Li2SnGeSe2S2 [Cm]; DFT-r2SCAN (remark: doubtful: the cell and its end members may not have kept one structure); energy of mixing from Li2SnGeS4 and Li2SnGeSe4 in the Cm structure -0.948 meV/atom